{"formula": "BaCu2O2", "sg": "I41/amd", "case": "Hg substituting for Cu, 1 in 12", "xc": "DFT (r2SCAN)", "substitution energy [eV]": 1.30}
{"formula": "InAl4P5", "sg": "I-4m2", "case": "Ge substituting for In, 1 in 5", "xc": "DFT (PBEsol)", "substitution energy [eV]": 1.06}
{"formula": "Mg14ZrAl", "sg": "Amm2, No. 38", "case": "Ag substitutional on Mg (site 5 of 7), 1 in every 28 substituted", "xc": "DFT (PBEsol)", "substitution energy [eV]": -0.39}
{"formula": "In4P3Sb", "sg": "Pmm2", "case": "Pb substituting for In (next to 2 P and 2 Sb), 1 in 16", "xc": "r2SCAN+rVV10", "substitution energy [eV]": 1.38}
{"formula": "δ-AuSn", "sg": "P63/mmc", "case": "Ge substituting for Au, 1 in 16", "xc": "DFT (r2SCAN)", "substitution energy [eV]": 1.02}
{"formula": "Ba2Pd3Ga4Sn", "sg": "C222, No. 21", "case": "La substitutional on Ba, 1 in every 6 substituted", "xc": "AM05", "remark": "doubtful: it includes the strain energy of another functional's geometry", "substitution energy [eV]": -0.48}
{"formula": "MgGeP2", "sg": "I-42d", "case": "Pd substituting for Mg, 1 in 8", "xc": "optB88-vdW", "remark": "doubtful: it includes the strain energy of another functional's geometry", "substitution energy [eV]": 1.57}
{"formula": "Cu2Te2O5Cl2", "sg": "P-4, No. 81", "case": "S substitutional on Cl, 1 in every 8 substituted", "xc": "DFT (PBEsol)", "remark": "not the ground state", "substitution energy [eV]": 2.00}
{"formula": "Sn5Ge7", "sg": "P3, No. 143", "case": "P substitutional on Ge (next to 1 Ge and 3 Sn), 1 in every 21 substituted", "xc": "MACE-MPA-0 (machine-learned potential)", "substitution energy [eV]": -0.11}
{"formula": "W2MoVSe8", "sg": "Pmm2, No. 25", "case": "Nb substitutional on W (site 2 of 2), 1 in every 4 substituted", "xc": "DFT (LDA)", "remark": "doubtful: it includes the strain energy of another functional's geometry", "substitution energy [eV]": -1.00}
{"formula": "NaCaVO4", "sg": "Cmcm, No. 63", "case": "W substitutional on vanadium, 1 in every 4 substituted", "xc": "DFT (PBEsol)", "remark": "doubtful: two programs disagree under PBEsol", "substitution energy [eV]": 2.87}
{"formula": "Nb5Se4", "sg": "I4/m, No. 87", "case": "Ni substitutional on Nb (7-fold site), 1 in every 15 substituted", "xc": "hybrid DFT (HSE06)", "substitution energy [eV]": 0.91}
{"formula": "HfPd2In", "sg": "P4/mmm, No. 123", "case": "Pb substitutional on In, +1.6% biaxial strain in the (001) plane (indexed on the ordered cell), 1 in 8", "xc": "DFT (PBEsol)", "substitution energy [eV]": 0.41}
{"formula": "Sr4IrO6", "sg": "R-3c, No. 167", "case": "Ni substitutional on Ir, 1 in every 4 substituted", "xc": "r2SCAN+rVV10", "substitution energy [eV]": 0.01}
{"formula": "CeNi9Si2", "sg": "I41/amd", "case": "Co substituting for Ni (12-fold site), 1 in 18", "xc": "r2SCAN+rVV10", "remark": "doubtful: it includes the strain energy of another functional's geometry", "substitution energy [eV]": 0.47}
{"formula": "Ni3Fe", "sg": "P63/mmc", "case": "Al substituting for Fe, 1 in 6", "xc": "hybrid DFT (HSE06)", "remark": "doubtful: it includes the strain energy of another functional's geometry", "substitution energy [eV]": -1.10}